monoclinic ZrO2 in P21/c, Cl on O's site next to N on O's site, charge +3, spin 1/2, on the O site with 3 Zr at a mean 2.09 Å and the O site with 3 Zr at a mean 2.09 Å, about C1 symmetry, nucleus: Zr with 7 O at 2.03 to 2.28 Å, 3.1 Å from the atom with the most spin
functional: HSE06
CQ(⁹¹Zr): -27.7 MHz
asymmetry parameter η: 0.65
integrated spin magnetization in the atom's Voronoi volume: 0.011 electrons
net s-electron spin within the atom's projector augmented-wave sphere: 0.003 electrons
p-orbital spin population in the atom's PAW sphere: 0.001 electrons
d-orbital spin population in the atom's PAW sphere: 0.006 electrons

ordered Hf0.5Zr0.5O2 in Pc, no. 7, C–C defect pair (C_{O}–C_{O}), polar orthorhombic phase, Hf and Zr in alternate (001) planes, charge +1, spin 1/2, on the O site with 2 Hf and 2 Zr at a mean 2.19 Å and the O site with 2 Hf and 2 Zr at a mean 2.19 Å, about C1 symmetry, nucleus: Zr with 5 O at 2.04 to 2.25 Å and 2 C at 2.24 to 2.27 Å, 2.24 Å from the atom with the most spin
functional: PBEsol on HSE06 geometries
remark: not checked against measurements; this charge is never the stable one; the sign means little, as η is near 1
CQ(⁹¹Zr): 32.9 MHz

ZrSiO4 in I41/amd, La on Zr's site next to interstitial H, charge -1, spin 1/2, about C1 symmetry, nucleus: Zr with 8 O at 2.15 to 2.36 Å, with the most spin
functional: HSE06
remark: not checked against measurements; this charge is never the stable one
CQ(⁹¹Zr): -47.5 MHz
asymmetry parameter η: 0.40

corundum (Al2O3), Zr–Ca defect pair (Zr_{Al}–Ca_{Al}), charge -1, spin 1/2, about C3 symmetry, nucleus: Zr with 6 O at 2.07 to 2.14 Å, part of the defect and with the most spin
functional: r²SCAN on HSE06 geometries
remark: not checked against measurements
CQ(⁹¹Zr): 9.93 MHz